| Formula | System | Theory | Remark | Ga 2p XPS binding energy shift vs. the mean over Ga atoms in the defect-free film [eV] |
|---|---|---|---|---|
| amorphous InGaZnO4 | Ga atom (with a share of the trapped electrons; neighbours O at 1.85, 1.88 and 1.95 Å; nearest metal Zn at 2.50 Å; 1.69 Å from the defect) at an O vacancy with one H 2.2 Å away (charge -1; as H on metal; the missing O was bonded to 1 Ga and 2 Zn; the metals nearest to the vacant site are Zn at 1.6 Å, Ga at 1.7 Å, Zn at 1.7 Å, Zn at 2.7 Å and Zn at 3.3 Å) | LAK ΔSCF on r2SCAN geometries | not checked against measurements; a learned potential made the glass; it may ionize in a larger cell; metals trap two of the electrons, and in HSE06 such forms are almost never as stable as charge +1; without the cell's charged background, about 0.2 eV higher per unit of positive charge | -0.84 |